Simulation summary

## a-InGaZnO4 at a low density of 4.75 g/cm³, Zn atom (bonded to 4 O; 3.75 Å from the defect) at an O vacancy (charge 0; the missing O was bonded to 2 Ga and 1 Zn; nearest metals Ga at 2.1 Å, Ga at 2.4 Å, Zn at 2.6 Å, In at 3.6 Å and In at 3.6 Å)
r2SCAN meta-GGA results
remark: not checked against measurements; a learned potential made the glass; with the core hole its sign may differ
initial-state Zn 1s binding-energy shift (relative to its element's mean in the defect-free film): 0.53 eV
initial-state Zn 1s binding-energy shift (relative to the same atom without the defect): 0.03 eV